HSE06 + spin-orbit coupling predicts that the Ga0.5625Al0.4375As–Ge heterointerface on Ge(110) has a valence-band edge of the first layer above that of the second layer of -0.875 eV, a theoretical Eg(first layer) of 1.923 eV and a theoretical Eg(second layer) of 0.716 eV.
a dielectric-dependent hybrid + spin-orbit coupling predicts that the PbSnO3–AgTaO3 heterointerface on PrScO3(001) has a valence-band edge of the first layer above that of the second layer of -0.063 eV, a theoretical Eg(first layer) of 3.028 eV and a theoretical Eg(second layer) of 3.173 eV.
a dielectric-dependent hybrid + spin-orbit coupling gives the β-Al0.75In0.5Ga0.75O3–β-Al0.25In0.5Ga1.25O3 heterointerface on β-Al0.75In0.5Ga0.75O3(001) (remark: this method failed a lab check: barrier for holes) a valence-band edge of the first layer above that of the second layer of -0.118 eV.
a dielectric-dependent hybrid + spin-orbit coupling gives the BaTi0.25Zr0.75O3–LaLuO3 heterointerface on BaTi0.25Zr0.75O3(001) a valence-band edge of the first layer above that of the second layer of -0.449 eV, a theoretical Eg(first layer) of 4.255 eV and a theoretical Eg(second layer) of 6.602 eV.
a dielectric-dependent hybrid + spin-orbit coupling gives the β-Ga1.75Al0.25O3–β-In0.25Al0.75GaO3 heterointerface on β-Ga2O3(−201) (remark: this method failed a lab check: barrier for holes) a valence-band edge of the first layer above that of the second layer of -0.093 eV.
HSE06 + spin-orbit coupling predicts that the ZnSe–Al0.6875Ga0.3125P0.625Sb0.375 heterointerface on Ge(110) has a valence-band edge of the first layer above that of the second layer of -1.024 eV, a theoretical Eg(first layer) of 2.319 eV and a theoretical Eg(second layer) of 1.331 eV.
a dielectric-dependent hybrid + spin-orbit coupling predicts that CaHf0.75Sn0.25O3/LaScO3 on CaHf0.75Sn0.25O3(001) has a valence-band edge of the first layer above that of the second layer of -0.629 eV, a theoretical Eg(first layer) of 6.655 eV and a theoretical Eg(second layer) of 6.204 eV.
a dielectric-dependent hybrid + spin-orbit coupling gives LaScO3/Ba0.5Sr0.5TiO3 on LaGa0.5Sc0.5O3(001) a valence-band edge of the first layer above that of the second layer of -0.312 eV, a theoretical Eg(first layer) of 6.206 eV and a theoretical Eg(second layer) of 3.253 eV.